First-principles data

* MgCdO2 in R-3m, element: O: r²SCAN, with a core hole site-averaged oxygen 1s XPS binding energy calculated with a core hole 527.90 eV, range of O 1s core-level binding energies across sites 0.00 eV
* fcc lead (100)/tetragonal BaAu2O4 (112): r²SCAN+rVV10 shortest interatomic distance across the interface 2.19 Å, interfacial dipole shift -1.38 eV
* PtSi on InP(001): r²SCAN with HSE06 band edges (remark: this method failed a lab check: a barrier's change between two contacts on one III–V crystal; this method failed a lab check: a barrier's change between two nitrides or other such compounds on Si or Ge) n-type SBH 0.441 eV, p-type SBH 0.895 eV
* orthorhombic scandium monosilicide (001)/hexagonal aluminum nitride (10-10) stack: r²SCAN+rVV10 with HSE06 band edges (remark: this method failed a lab check: a barrier's change between two metals on one substrate) n-type SBH 2.12 eV, p-type SBH 3.53 eV
* hexagonal NbAu2 (10-11)/tetragonal Ti5Si4 (001): r²SCAN+rVV10 work per unit area to separate the interface into two free surfaces 3.40 J/m2, shortest interatomic distance across the interface 2.33 Å, contact potential across the interface 0.797 eV
* cubic sodium sulfide (111)/cubic indium phosphide (110): r²SCAN+rVV10 with HSE06 band edges ΔE_v (film relative to the substrate) -1.34 eV, ΔE_c (film relative to the substrate) 0.859 eV
* Im-3m Nb(110) on I-42d CuGaS2(103), fit 4: r²SCAN+rVV10 (remark: this method failed a lab check: work of separation) work per unit area to separate the interface into two free surfaces 2.88 J/m2
* 2D heterostructure boron nitride/PtTeSe: r²SCAN+rVV10 with HSE06 band edges (remark: this method failed a lab check: barrier for holes) ΔE_v (bottom layer relative to the top layer) 1.09 eV
* TiCrC2 in R-3m, (10-14) slab: r2SCAN meta-GGA work function φ 4.28 eV
* cubic iridium (111)/monoclinic Nb2Se3 (10-1): r²SCAN+rVV10 work per unit area to separate the interface into two free surfaces 1.62 J/m2, shortest interatomic distance across the interface 2.45 Å, contact potential across the interface 0.797 eV
* monoclinic cobalt monogermanide (100)/rhombohedral calcium hexafluoroplatinate (01-12) stack: r²SCAN+rVV10 with HSE06 band edges (remark: this method failed a lab check: a barrier's change between two metals on one substrate) n-type SBH 1.41 eV, p-type SBH 3.23 eV
* Fm-3m Cu(111) on R-3m RbTmO2(0001): r²SCAN+rVV10 with HSE06 band edges (remark: this method failed a lab check: a barrier's change between two metals on one substrate; 4f levels left out) n-type SBH 4.34 eV, p-type SBH 0.774 eV
* ZrPdAu2 in Pmmn: r2SCAN meta-GGA B_0 164 GPa
* bilayer NbCrSe5: r²SCAN+rVV10 out-of-plane interlayer force constant per unit area 54.8 GPa/nm, tangential interface stiffness (K_t) 35.3 GPa/nm, gap between the layers' outermost nuclei 0.437 Å
* Sr3Al2As4 in C2/c: r²SCAN+rVV10 elastic shear modulus 31 GPa, Young's modulus 77 GPa
* La3Co/hafnium oxide: r2SCAN meta-GGA (remark: a learned potential made the glass) workfunction of the detached gate metal 2.67 eV